First-principles data

- CdSiP2 in I-42d: PBEsol (remark: the highest polar mode's) long-wavelength transverse optical (TO) phonon frequency 476 1/cm
- rock-salt RbI in #225: PBEsol long-wavelength transverse optical (TO) phonon frequency 73.5 1/cm; vs observed: zone-centre TO phonon 75 cm⁻¹ (infrared reflectivity oscillator fit)
- scheelite-type SrMoO4 in I41/a: r2SCAN (remark: the highest polar mode's) long-wavelength transverse optical (TO) phonon frequency 813 1/cm
- Mg<sub>3</sub>Al<sub>2</sub>Si<sub>3</sub>O<sub>12</sub> garnet: PBE (remark: the highest polar mode's) long-wavelength transverse optical (TO) phonon frequency 930 1/cm
- rock-salt NaF in Fm-3m: MS2 long-wavelength transverse optical (TO) phonon frequency 250 1/cm; vs observed: zone-centre TO phonon 245 cm⁻¹ (rock-salt, far-IR reflectance)
- zinc-blende HgSe in #216: r2SCAN0 long-wavelength transverse optical (TO) phonon frequency 118 1/cm; vs observed: zone-centre TO phonon 130 cm⁻¹
- LiV<sub>3</sub>O<sub>8</sub> in #11: r2SCAN (remark: the highest polar mode's) long-wavelength transverse optical (TO) phonon frequency 1049 1/cm
- fluorite CaF<sub>2</sub>: r2SCAN+D3 long-wavelength transverse optical (TO) phonon frequency 269 1/cm; vs observed: zone-centre TO phonon 258 cm⁻¹ (fluorite, far-IR reflectance)
- γ-CuBr in F-43m: optB86b-vdW long-wavelength transverse optical (TO) phonon frequency 132 1/cm; vs observed: zone-centre TO phonon 135 cm⁻¹ (zincblende, 40 K)
- CdCl<sub>2</sub> in #166: revPBE (remark: it relaxed far from the starting structure; the highest polar mode's) long-wavelength transverse optical (TO) phonon frequency 199 1/cm
- rock-salt CrN: MS2 long-wavelength transverse optical (TO) phonon frequency 438 1/cm
- Y<sub>3</sub>Al<sub>5</sub>O<sub>12</sub> garnet: HSE06 (remark: the highest polar mode's) long-wavelength transverse optical (TO) phonon frequency 792 1/cm
- NaCl-type LaS: B3LYP long-wavelength transverse optical (TO) phonon frequency 246 1/cm
- rock-salt RbF in Fm-3m: B3LYP long-wavelength transverse optical (TO) phonon frequency 138 1/cm; vs observed: zone-centre TO phonon 156 cm⁻¹ (infrared reflectivity oscillator fit)
- YbTe in #225: BEEF-vdW long-wavelength transverse optical (TO) phonon frequency 98.2 1/cm; vs observed: zone-centre TO phonon 98 cm⁻¹ (IR)
- tarapacaite (K<sub>2</sub>CrO<sub>4</sub>): r2SCAN+rVV10 (remark: the highest polar mode's) long-wavelength transverse optical (TO) phonon frequency 983 1/cm